{"formula": "PhSH adsorbed on bare W(110)", "case": "coverage 0.88 per nm², intact", "xc": "rev-vdW-DF2", "remark": "at best metastable, as a reacted form is lower in r2SCAN+rVV10", "shortest S_ads–W_surf bond distance [Å]": 2.43}